Computed values

| compound | functional | remark | result |
|---|---|---|---|
| amorphous Hf48Sr22La20Ba10 oxide | r2SCAN with HSE06's shift | a learned potential made the glass | calculated optical band gap (Tauc) 5.33 eV; index of refraction (n) for 633 nm light 1.963 |
| melt-quenched amorphous Si–Al–B–Y–O–N (23.9 at.% Si, 8.3 at.% Al, 3.8 at.% B, 1.9 at.% Y, 48.4 at.% O and 13.7 at.% N) | r2SCAN with HSE06's shift | a learned potential made the glass | calculated optical band gap (Tauc) 5.50 eV; index of refraction (n) for 633 nm light 1.641 |
| melt-quenched amorphous GeTeS (atomic ratio Ge:Te:S = 18:50:32) | r2SCAN with HSE06's shift | a learned potential made the glass; this method failed a lab check: Tauc gap, between like materials | calculated optical band gap (Tauc) 0.890 eV |
| melt-quenched amorphous SnGeSe (atomic ratio Sn:Ge:Se = 9:5:86) | r2SCAN with HSE06's shift | a learned potential made the glass; this method failed a lab check: Tauc gap, between like materials | calculated optical band gap (Tauc) 1.39 eV |
| melt-quenched amorphous B20Al11.6Y8.4O60 | r2SCAN with HSE06's shift | a learned potential made the glass | calculated optical band gap (Tauc) 6.58 eV; index of refraction (n) for 633 nm light 1.668 |
| amorphous Si57K30B13 oxide | r2SCAN with HSE06's shift | a learned potential made the glass | calculated optical band gap (Tauc) 6.44 eV; index of refraction (n) for 633 nm light 1.475 |
| amorphous Si oxynitride with 64% N | r2SCAN with HSE06's shift | a learned potential made the glass | calculated optical band gap (Tauc) 5.12 eV; index of refraction (n) for 633 nm light 1.854 |
| melt-quenched amorphous AsSeS (atomic ratio As:Se:S = 38:29:33) | r2SCAN with HSE06's shift | a learned potential made the glass; this method failed a lab check: Tauc gap, between like materials | calculated optical band gap (Tauc) 1.89 eV |
| amorphous Al55Si45 oxynitride with 15% N | r2SCAN with HSE06's shift | a learned potential made the glass | calculated optical band gap (Tauc) 5.63 eV; index of refraction (n) for 633 nm light 1.653 |
| melt-quenched amorphous Si–Y–Al–B–O–N (15.5 at.% Si, 10.8 at.% Y, 8.5 at.% Al, 3.9 at.% B, 52.1 at.% O and 9.2 at.% N) | r2SCAN with HSE06's shift | a learned potential made the glass | calculated optical band gap (Tauc) 5.36 eV; index of refraction (n) for 633 nm light 1.759 |
| amorphous Mg35Si30B27Al8 oxynitride with 20% N | r2SCAN with HSE06's shift | a learned potential made the glass | calculated optical band gap (Tauc) 5.40 eV; index of refraction (n) for 633 nm light 1.637 |
| melt-quenched amorphous GaSiSbTe (atomic ratio Ga:Si:Sb:Te = 14:19:31:36) | r2SCAN with HSE06's shift | a learned potential made the glass; this method failed a lab check: Tauc gap, between like materials | calculated optical band gap (Tauc) 0.629 eV |
| melt-quenched amorphous PTeS (atomic ratio P:Te:S = 5:50:45) | r2SCAN with HSE06's shift | a learned potential made the glass; this method failed a lab check: Tauc gap, between like materials | calculated optical band gap (Tauc) 0.792 eV |
| melt-quenched amorphous Si–B–O–N (19.4 at.% Si, 18.6 at.% B, 52.7 at.% O and 9.3 at.% N) | r2SCAN with HSE06's shift | a learned potential made the glass | calculated optical band gap (Tauc) 5.87 eV; index of refraction (n) for 633 nm light 1.536 |
| amorphous Ga36Si28W20Zn16 oxide | r2SCAN with HSE06's shift | a learned potential made the glass | calculated optical band gap (Tauc) 4.64 eV; index of refraction (n) for 633 nm light 1.732 |
| melt-quenched amorphous GeSbSe (atomic ratio Ge:Sb:Se = 42:26:32) | r2SCAN with HSE06's shift | a learned potential made the glass; this method failed a lab check: Tauc gap, between like materials | calculated optical band gap (Tauc) 0.374 eV |